LDA run on PbI2(001) in P4_2/mnm, t_film = 9.5 Å (remark: doubtful: it includes the strain energy of another functional's geometry) finished: specific surface energy = 0.23 J m-2
PET-OMat-S (machine-learned potential) run on GeSc2SeTe3(010) in Imm2, t_film = 5.9 Å finished: specific surface energy = 0.15 J m-2
MEAM (force field) run on hcp Pd(0001) in P6_3/mmc, t_film = 11.4 Å finished: specific surface energy = 1.38 J m-2; vs experiment: Pd (fcc, Fm-3m): mean surface energy 2.1 J/m²
SevenNet-0 (machine-learned potential) run on hexagonal TaSi2(0001), t_film = 6.6 Å finished: specific surface energy = 1.65 J m-2